Simulation summary

Formula  Case  Method  Remark  Result
a bilayer of H-MoSTe (Te-Mo-S from the bottom) on H-MoSTe (S-Mo-Te from the bottom) midway between AbA BaB and AbA CbC stacking  sites lettered from the bottom, anions in capitals  LDA  not checked against measurements  energy relative to AbA BaB stacking 50.54 meV per unit cell; vertical distance between the nearest atomic planes of adjacent layers 3.696 Å
an antiparallel bilayer of H-WTe2 with its upper layer shifted 7/12 of the cell's long diagonal from AbA AcA stacking  sites lettered from the bottom, anions in capitals, AbA BaB is at 1/3  r2SCAN+rVV10  not checked against measurements  energy relative to AbA BaB stacking 42.39 meV per unit cell; vertical distance between the nearest atomic planes of adjacent layers 3.771 Å
a bilayer of H-MoSeTe (Se-Mo-Te from the bottom) on H-MoSeTe (Te-Mo-Se from the bottom) in AbA CbC stacking  sites lettered from the bottom, anions in capitals  r2SCAN+rVV10  not checked against measurements  energy relative to AbA BaB stacking 9.70 meV per unit cell; vertical distance between the nearest atomic planes of adjacent layers 3.194 Å; interlayer shear mode (SM) frequency for rigid layers 14.1 cm⁻¹; interlayer breathing mode frequency in the rigid-layer approximation 25.1 cm⁻¹